compound  space group  system  functional  result
rhombohedral Mg5S3Te2  R3m  -  PBE  lowest optical phonon at the zone centre (negative if imaginary) 29.19 cm⁻¹
rhombohedral InAlO3  R3m  -2.25% biaxial strain in the (10-10) plane, other dimensions held  PBEsol  energy relative to the unstrained cell 15.97 meV/atom; mean in-plane stress, positive in tension -10.84 GPa